DFT results

PBEsol gives tin substituted on the Cu sublattice at the symmetric (101)[010] tilt grain boundary in θ-CuAl2 (1.08 solutes per nm² of boundary) (remark: not checked against measurements; a lower structure of the clean boundary exists) a minimum E_seg with respect to an equivalent bulk CuAl2 site (negative if bound) of -0.27 eV.